First-principles data

Crystal	Symmetry	System	Method	Remark	Calculated energy band gap [eV]
orthorhombic TiRuNi3Ga3	#38	-	DFT (PBEsol)	-	0.0
Ru2CuAl6	C2/c	-0.5% uniaxial strain along [010]	HSE06 hybrid DFT	-	0.0
NaBaTiBiO6	F-43m	-	HSE06 hybrid DFT	doubtful: two programs disagree under PBEsol	2.3
trigonal Mg5HgS4Te2	#156	-	DFT-LDA	-	0.4
Ag4Y3SbO4S4	I4mm	on the lattice of Ag4Bi3SbO4S4	HSE06 hybrid DFT	-	2.3
trigonal SnHgS2	#164	-	B1WC	-	0.7
2H Cu3Al martensite	-	-	vdW-DF	-	0.0
Hg3BiI3	Pm	-4.5% uniaxial strain along [010]	DFT (PBEsol)	-	0.0
tetragonal Ir3NiCu2	#99	-	PBEsol+DMFT	-	0.0
rhombohedral Tl6WO12	#148	-	revPBE0	-	2.1
tetragonal CrCu3	#139	lattice fixed to that of CrAl3	PBEsol+SOC	-	0.0
trigonal SnPt3S8	#164	lattice fixed to that of SnPt3Se8	HSE06+D3(BJ)	-	1.1
Zr4Ni4LiAg	P4/mbm	-	DFT (PBEsol)	-	0.0
monoclinic C12H9NOS2	#14	at 2 GPa	HISS	-	3.6
rhombohedral Ti2PtNiSi2	#160	-	HSE12s	-	1.1
Cs2SnCl2At2	I4/mmm	at 1 GPa	SCAN	-	1.6
orthorhombic NiCuAl	#74	-	MS-PBEl	-	0.0
PbLaAgSe3	P21/m	on the lattice of BaLaAgSe3	HSE06 hybrid DFT	-	1.8
Ag4Cu5Al3	P3m1	-	r2SCAN+rVV10	-	0.0
rhombohedral CaIn2CdCl6	#146	-	HSE06 hybrid DFT	-	4.4
rhombohedral Mo6Al7	#166	-1% [0001] uniaxial strain	r2SCAN+D3(BJ)	-	0.0
orthorhombic CrRhNi2	#22	-	r2SCAN meta-GGA	doubtful	0.0
orthorhombic CH3Cl3Sn	#62	at 4 GPa	DSH	-	6.4
rhombohedral MgVO3	#148	AFM stacking of FM (10-10) layers	DFT (PBEsol)	doubtful: the cells may be in different spin or electronic states, so their differences needn't come from the stated change	0.3